First-principles data

Si dangling bond (backed by two Si and one O) with added F near the interface of HfO2/SiO2 on Si(001), 0.6 Å beneath the top (001) surface of Si in contact with SiO2, interface 1 | HSE06 (remark: one site in one model; the site was built around H, so may be tight; a lower structure may be missing; not checked against measurements) | energy gain on capture of a free F atom (positive if bound) without change of the charge state 0: 5.97 eV | binding energy E_b with respect to a free F atom (E_F at the Si VBM, E_b > 0 if bound): 5.56 eV | E_b vs. free F atom (E_F at Si midgap, positive if bound): 5.97 eV | E_bind (isolated F atom reference, E_F = E_CBM(Si), > 0 if bound): 5.97 eV
benzaldehyde adsorbed on Ru(0001), with a quarter layer of O in hcp hollows (2×2), coverage 0.99 per nm², intact | rev-vdW-DF2 (remark: not checked against measurements; a bond of the surface opens) | energy of adsorption, negative when adsorption is favorable: -1.62 eV
Cu (copper) (space group Fm-3m), freestanding 3.04 nm (100) film, thickness 17 ML, temperature 300 K, current direction [011] | r2SCAN (remark: not checked against measurements) | ballistic conductance per unit width at E − E_F = -0.2 eV: 43.8 G₀/nm | ballistic conductance per unit width at E − E_F = -0.1 eV: 44.5 G₀/nm | ballistic conductance per unit width at E − E_F = +0.1 eV: 46.5 G₀/nm | ballistic conductance per unit width at E − E_F = +0.2 eV: 46.7 G₀/nm
OH-covered Rh(211), surface cell area 1.07 nm² | rev-vdW-DF2 | integral formation energy per adsorbate at 0.9 nm⁻², H2O(g)/H2(g) references: -0.58 eV | integral formation energy per adsorbate at 3.7 nm⁻², H2O(g)/H2(g) references: -0.45 eV | integral formation energy per adsorbate at 5.6 nm⁻², H2O(g)/H2(g) references: -0.33 eV | integral formation energy per adsorbate at 7.5 nm⁻², H2O(g)/H2(g) references: -0.27 eV | integral formation energy per adsorbate at 11.2 nm⁻², H2O(g)/H2(g) references: -0.20 eV | integral formation energy per adsorbate at 15.0 nm⁻², H2O(g)/H2(g) references: -0.05 eV
a-HfO2 with a surface OH coverage of 6.7 per nm², reaction O-[C4H12NSi]* + HfCpCl3 → O-Hf(C5H5)Cl2* + [C4H12NSi]Cl (HfCpCl3 = trichloro(cyclopentadienyl)hafnium) at a full inhibitor layer of bis(dimethylamino)dimethylsilane (bound by SiMe2(NMe2)2 + H* → SiC4H12N* + C2H7N; 1.7 per nm²), less one molecule per cell,, 1.19 nm² supercell | HSE06-D3(BJ)//r²SCAN+rVV10 (remark: not checked against measurements; one patch of a glass that a learned potential made) | transition-state energy referenced to the reactants at infinite separation: 0.99 eV | activation energy from the adsorbed state: 2.63 eV | energy change of reaction from isolated reactants to adsorbed products: -0.73 eV | overall reaction energy, separated reactants to separated products: 0.26 eV
TiN (titanium nitride) (space group Fm-3m), I at an interstitial site (I(i)), energetically most favorable site, I dislodges N and takes its place, 6 Ti and 13 N around I, host N moved off regular sites, for HI decomposing to dissolved I and free H2 | PBEsol on rescaled r²SCAN geometries (remark: not checked against measurements; the small cell strains the interstitial, raising its energy) | heat of solution without zero-point correction: 14.31 eV | ΔE_sol (with r2SCAN ZPE correction): 14.34 eV
SiClI* decomposition to SiI* + Cl* on the Si termination of C49-TiSi2(021) in the a < c < b cell setting | optB88-vdW//rev-vdW-DF2 (remark: not checked against measurements) | energy change of the surface reaction, each species adsorbed on its own: -0.63 eV
amorphous TiO2 with 4.1 OH per nm², tricarbonyl(trimethylenemethane)ruthenium adsorbed on a full inhibitor layer of trimethoxy(propyl)silane (bound by Si(nPr)(OMe)3 + H* → SiC5H13O2* + CH4O; 2.0 per nm²), 1.46 nm² cell | transition-state theory on r²SCAN+rVV10 (remark: not checked against measurements; one patch of a glass that a learned potential made; with estimated vibrations) | Arrhenius E_a for molecular desorption at 250 °C: 0.55 eV | log10(ν_des / s⁻¹) for desorption of the intact molecule at 250 °C: 17.6 | log10 of the rate constant for non-dissociative desorption in s⁻¹ at 150 °C: 11.0 | log10 of the rate constant for non-dissociative desorption in s⁻¹ at 250 °C: 12.3
free pair of neutral carbon and bismuth atoms, lowest electronic state found, interaction energy divided by the bare nuclear Coulomb repulsion | scalar-relativistic r²SCAN (remark: not checked against measurements; lacks spin-orbit coupling, which matters here) | screening function at an interatomic distance of 1.4 Å: 0.00149 | screening function at an interatomic distance of 1.5 Å: 0.000621 | screening function at an interatomic distance of 1.6 Å: 1.34e-05 | screening function at an interatomic distance of 1.8 Å: -0.000637 | screening function at an interatomic distance of 2 Å: -0.000831
initially bare W(110), after adsorbing 3.5 O per nm², reaction O(g) → O(surface), 0.85 nm² cell | r²SCAN+rVV10 (remark: this method missed its lab check) | mean ΔE_rxn from zero up to this coverage: -7.39 eV
fcc palladium hydride, relaxed using the r2SCAN functional | LAK + Boltzmann transport with a constant mean free path (remark: the same calculation in r2SCAN missed its lab check; the lattice has imaginary phonons at 295 K in one or more functionals) | Hall carrier density at 295 K from the absolute value of the average Hall coefficient: 26.2 ×10²² cm⁻³ | Hall mobility per nanometre of carrier mean free path (T = 295 K): 0.264 cm²/Vs
a-InGaZnO4 (low density, 4.75 g/cc), Ga atom (neighbours O at 1.81, 1.86, 1.86 and 1.88 Å; nearest metal Ga at 3.12 Å), melt-quench model no. 1, without defects | HSE06 ΔSCF on r²SCAN geometries (remark: not checked against measurements; a learned potential made the glass) | ΔBE(Ga 2p) relative to the Ga mean in the defect-free film: 0.00 eV
alpha-quartz SiO2 (space group P3221), interstitial Si, net spin 0 μB at charge +4 and 1 μB at charge +3, in a metastable form at charge +3 | HISS (remark: one charge is never the lowest (negative U); an unsure charge correction; such values missed their lab check) | Franck–Condon energy E_FC in final charge state +4, from the ground-state geometry of initial charge state +3: 3.74 eV
an isolated pair of neutral Be and Ga atoms, lowest electronic state found, relative to the separate atoms | scalar-relativistic ωB97M-V (remark: not checked against measurements) | energy relative to the separated atoms at R = 0.35 Å: 709.9 eV | energy relative to the separated atoms at R = 0.4 Å: 515.7 eV | energy relative to the separated atoms at R = 0.45 Å: 383.4 eV | energy relative to the separated atoms at R = 0.5 Å: 287.3 eV | energy relative to the separated atoms at R = 0.6 Å: 163.2 eV | energy relative to the separated atoms at R = 0.7 Å: 96.28 eV
hafnon (hafnium silicate), Hf vacancy (V(Hf)), charge -3, spin 1/2, about Cs symmetry, nucleus: Hf with 8 O at 2.08 to 2.30 Å, 4.23 Å from the atom with the most spin | r²SCAN on HSE06 geometries (remark: this charge is never the stable one) | net unpaired spin inside the atomic Voronoi polyhedron: 0.000 electrons
β-gallium oxide, Ga–N complex (Ga(i)–N(O)), charge 0, on the O site with 3 Ga at 1.84 to 1.94 Å, atom: O with 3 Ga at 1.81 to 1.88 Å, 1.9 Å from the defect | PBEsol ΔSCF on r²SCAN geometries (remark: such values missed their lab check) | O 1s binding energy shift with respect to the corresponding site in the pristine bulk: -0.46 eV | O 1s core-level shift with respect to the site-averaged pristine bulk value: -0.35 eV